Computed values

formula, space group, functional, bulk modulus [GPa]
SrZnCr(PO4)2, P-1, r2SCAN+U, 89
Fe2HfGe, Fm-3m, r²SCAN, 154
Ti3MoMn2, P4/mmm, r²SCAN, 101
Pd4Te, P-42_1c, r²SCAN, 140
NiTa2Te2O10, P-1, r2SCAN+U, 76
Ca3Cu2Ga7, R-3m, r²SCAN, 69
LaGeI, P-3m1, r2SCAN+rVV10, 28
TlYSe2, R-3m, r2SCAN+rVV10, 46
InTiIrO6, P42nm, r²SCAN, 225
Y2CoRu3, R-3m, r²SCAN, 155
Ti3Si, I4/mmm, r²SCAN, 138
BaRhPt2In4, R-3m, r²SCAN, 70
BaPd6Sb4, P-6m2, r²SCAN, 109
Sc2Mg2CuAu2Zn, P-4m2, r²SCAN, 94
SrTaO2N (strontium tantalum oxynitride), Pmn2_1, r²SCAN, 158
CrSiF6·4H2O, P21/c, r2SCAN+U+rVV10, 29